Simulation summary

## H4GeNCl3 (R3, No. 146), at a pressure of 2 GPa
MACE-MPA-0+D3(BJ) (machine-learned potential) results
lowest optical-branch frequency at the BZ center (negative for an imaginary mode): 35.19 cm⁻¹